Calculated properties

At the r²SCAN+rVV10 level, orthorhombic bismuth [Cmce] shows a ρ of 9.81 g/cm3, a cohesive energy of 2.50 eV atom⁻¹ and a N(E$_F$) of 0.16 per eV per atom. As measured, Bi (R-3m) has a density of 9.808 g/cm³ (298 K) and a cohesive energy of 2.15 eV per atom.
At the r²SCAN+rVV10 level, Mg3WP4 [P1] shows a ρ of 4.28 g/cm3, an energy relative to competing phases of 149 meV per atom, a cohesive energy of 4.02 eV atom⁻¹ and a N(E$_F$) of 0.03 per eV per atom.
At the r²SCAN+rVV10 level, monoclinic As2 La1 Sb1 [Cm] shows an E$_{form}$ of -0.9 eV atom⁻¹.
According to DFT-r2SCAN, trigonal Au1 Bi1 W5 [P3m1] has a ρ of 16.78 g/cm3, an energy relative to competing phases of 43 meV per atom, a cohesive energy of 6.47 eV atom⁻¹ and a N(E$_F$) of 0.42 per eV per atom.
At the DFT-r2SCAN level, PdPtZn2 [P4/mmm] shows a magnetization M of 0.0 μB per atom.
According to r²SCAN+U, hexagonal Fe4 Ge1 O8 [P$\bar{6}$m2] has a ρ of 2.84 g/cm3 and an energy relative to competing phases of 234 meV per atom.
According to DFT-r2SCAN, MgNb2N4 [I-42d] has a magnetization M of 0.0 μB per atom.
At the r²SCAN+rVV10 level, KLiMgTe2 [I-4m2] shows an E$_{form}$ of -1.2 eV atom⁻¹.
According to DFT-r2SCAN, cubic Ba1 Nb1 O6 Ru1 Sr1 (100) [F$\bar{4}$3m] has a surface energy of 1.2 J m⁻².
According to r²SCAN+U+rVV10, triclinic Co1 F7 In1 [P1] has a largest local moment of 3.15 Bohr magnetons, a saturation magnetic polarisation J$_s$ of 0.00 T and an energy of the lowest non-ferromagnetic order relative to the ferromagnetic state of -30 meV per magnetic atom.
According to DFT-r2SCAN, cubic Mo1 W7 [Im$\bar{3}$m] has a magnetization M of 0.0 μB per atom.
At the DFT-r2SCAN level, orthorhombic B2 Cr5 [Cmmm] shows a ρ of 6.55 g/cm3, an energy relative to competing phases of 14 meV per atom, a cohesive energy of 4.49 eV atom⁻¹ and a N(E$_F$) of 0.33 per eV per atom.
At the DFT-r2SCAN level, monoclinic Cu2 F1 O2 Rh1 [C2/m] shows a volume of 12 Å3/atom.
At the DFT-r2SCAN level, cubic Ga1 Ge14 Sb1 [F$\bar{4}$3m] shows a magnetization M of 0.0 μB per atom.
According to DFT-r2SCAN, rhombohedral Co2 Ir1 Sn1 [R$\bar{3}$m] (remark: the magnetic order is undecided) has a magnetization M of 1.0 μB per atom.
According to DFT-r2SCAN, hexagonal Ge1 Ru3 [P6$_3$/mmc] has a ρ of 11.28 g/cm3, an energy relative to competing phases of 265 meV per atom, a cohesive energy of 5.56 eV atom⁻¹ and a N(E$_F$) of 0.92 per eV per atom.